Q: What does ωB97M-V//ωB97X-D3(BJ) give for gaseous NbI5 (name: niobium pentaiodide)?
A: The contribution of iodine 5p atomic orbitals to the molecular orbital that loses an electron on vertical ionization is 100 % and the root-mean-square radius of the orbital emptied on vertical ionisation is 2.6 Å.

Q: What does RPBE ΔSCF on r²SCAN+rVV10 geometries give for a C atom (bonded to 2 H, N and C; C-N 1.41 Å, C-C 1.52 Å) of intact adsorbed trimethyl(pyrrolidino)silane on (2×2)-O_hcp/Ru(0001) at θ_O = 0.25 (coverage 0.99 per nm²) (remark: not checked against measurements)?
A: The core-level C 1s binding-energy shift (relative to C bonded to 2 H, N and C in gaseous SiMe3(NC4H8), after adding the adsorbate-free surface's work function) is -0.84 eV.

Q: What does DFT-r2SCAN give for a Ge dangling-bond centre with two Ge and one Si neighbours near the interface of SiO₂ and relaxed Si₀.₂₅Ge₀.₇₅(001) (0.5 Å into the Si0.25Ge0.75 from interface 2, total charge +1, reaction: Ge-H + H on an anion → bare Ge + H2) (remark: one path at one site in one model; only H's modes are counted; the same calculation in HSE06 missed its lab check)?
A: The zero-point energy of the transition state minus that of the reactant state, with hydrogen is -0.146 eV, the ΔE_ZPE‡ (forward, D) is -0.104 eV, the zero-point energy correction to the reverse barrier for hydrogen is -0.019 eV, the zero-point shift of the backward barrier, ²H is -0.014 eV, the zero-point energy contribution to ΔE of reaction, with hydrogen is -0.127 eV and the ZPE correction to the reaction energy (D) is -0.090 eV.

Task: estimate the ωB97M-V/C-PCM//B3LYP-D4 result for the aqueous reaction H3PO4 + In(OH)2(OInF(OH)(H2O))(H2O) → P(O)(OH)2(OInF(OH)(H2O)) + In(OH)3(H2O) (undissociated molecules at 1 mol/L in pure water, no explicit solvent) (remark: checked against only a few measurements).
Answer: reaction free energy at 25 °C -4.1 kJ mol⁻¹

Task: estimate the DFT-r2SCAN result for an O atom (bonded to 4 Zn at 1.94 to 2.19 Å) in Ga-Zn-O in the amorphous phase (Ga:Zn at. ratio 1:2) (defect-free, quenched sample 2) (remark: such values missed their lab check; a learned potential made the glass; the sign means little, as η is near 1).
Answer: oxygen-17 quadrupolar coupling C_Q 2.94 MHz and electric field gradient asymmetry parameter 0.90

Q: What does PBEsol on r²SCAN geometries give for an extra copper atom in amorphous hydrogenated silicon carbide (a-SiC:H) with H content of 42% (charge +1, Fermi level at mid-gap, mean over cells' lowest sites) (remark: not checked against measurements; the glass is a bond-switching model)?
A: The dissolution energy relative to bulk Cu is 2.09 eV and the solution energy referenced to the isolated Cu atom is -1.99 eV.

Task: estimate the LC-ωPBE-D3(BJ)/SMD//B3LYP-D4 result for the aqueous cleavage of the Si-O bond of Si(OH)F2-OSiH3 (a cluster model of SiO2) by F⁻ (3 further explicit waters, etchant at 1 mol/L, associative path) (remark: this method missed its lab check).
Answer: free energy of the Si–O bond-breaking transition state TS4 relative to the isolated reactants at 25 °C 43.9 kJ mol⁻¹ and Gibbs free energy change from the separated reactants to the product complex at 25 °C -0.2 kJ mol⁻¹

Q: What does PBE0-D3(BJ) give for gaseous Ti(OMe)4(NH2Me)?
A: The shortest Ti-O bond in the coordination sphere of the central atom is 1.784 Å, the longest Ti–O distance from central atom to ligand is 1.835 Å, the distance from the central Ti to the ligand N atom is 2.287 Å, the IAO atomic charge at the Ti center is 1.52 e and the q_Bader(Ti), central atom is 2.34 e.

Task: estimate the B3LYP-D4/C-PCM result for the first transition state in the aqueous cleavage of the Sn-O bond of Sn(OH)3-OSn(OH)2CH3 (a cluster model of a tin-oxo resist) by HF with H3O⁺ (3 further explicit waters, etchant at 1 mol/L, its parts already together, a path on which the metal first binds the new group; at this point: Sn-F forms).
Answer: Sn–O(leaving group) distance 1.960 Å, imag. freq. (abs. value) 83 cm-1, length of the forming Sn–F bond 3.017 Å and bond angle between the attacking and departing groups 75 °

Q: What does DFT-HSE06 give for oxygen vacancy in amorphous indium–gallium–zinc oxide (In:Ga:Zn atomic ratio 2:1:3) (mean over 5 sites with 2 In + 2 Zn around the O site) (remark: a learned potential made the glass; not checked against measurements)?
A: The minimum one-hop energy barrier for vacancy migration, charge +2 is 0.54 eV.

Q: What does PBE0-D3(BJ) on r²SCAN+rVV10 geometries give for the reaction Si-O + NH3 → Si-NH2 + H-O of one molecule with one Si-O bond in amorphous SiO2 (at one 1.61 Å bond picked as typical, with the attacked Si bonded to 4 O, and the leaving O to 2 Si at an angle of 158° to the bond) (remark: the same calculation in r2SCAN+rVV10 missed its lab check on reaction energies; a learned potential made the glass)?
A: The energy change on reaction, starting from the free gas and the gas-free glass (negative when favoured) is 0.96 eV.

Q: What does r²SCAN-D4//ωB97X-D3(BJ) give for the gas-phase dissociative ionization e⁻ + AsMe2(iPr) → AsMe(iPr)⁺ + CH3 + 2 e⁻ (remark: not checked against measurements)?
A: The Eth (thermochemical, 0 K) is 9.94 eV.

Task: estimate the DFT-PBEsol result for the Σ55 (756)[11-2] symmetric tilt grain boundary in fcc Ir (remark: the same calculation in r2SCAN missed its lab check).
Answer: excess energy of the grain boundary per unit area 1.658 J/m2

Task: estimate the LAK with a full core hole on r²SCAN geometries result for an O atom (neighbours Ga at 1.85 Å (which has 4 O), In at 2.09 Å (6 O), In at 2.10 Å (6 O)) in amorphous oxide with a metal composition of In:Ga:Zn = 3:1:1 (defect-free, quenched sample 1, 1 eV broadening, energy scale calibrated to ZnO's measured peak) (remark: not checked against measurements; a learned potential made the glass).
Answer: O K-edge absorption intensity at the top of peak 1 of 2 (as a cross section) 0.85 Mb and O K-edge absorption cross section at the 2nd of 2 peaks 0.98 Mb

Task: estimate the DFT-HSE06 result for a twofold-coordinated N with a dangling bond (bonded to two Si) near Si₃N₄/GaN interfaces on polar GaN faces (3.3 Å into the amorphous Si3N4 from interface 1, the Ga face, (0001), of GaN against Si3N4) (remark: one site in one model; the glass itself may hold the carrier; the defect moves or rebonds away from this site; this method missed its lab check; includes rebonding).
Answer: ε_vert(0→-1) − E_VBM(GaN) 2.53 eV and mass-weighted distortion ΔQ (0/-1) 5.3 amu^½ Å

Task: estimate the HSE06 on r²SCAN+rVV10 geometries result for polar Pca2₁ Hf₀.₅Zr₀.₅O₂ containing Y on 6.25% of cation sites together with compensating O-site vacancies on 1.56% of O sites (clamped to the polar phase's (001) plane at +2% biaxial strain, in its own lowest orientation, one quasi-random Hf15Zr15Y2O63 cell) (remark: not checked against measurements).
Answer: calculated bandgap energy (counting any defect levels) 5.0 eV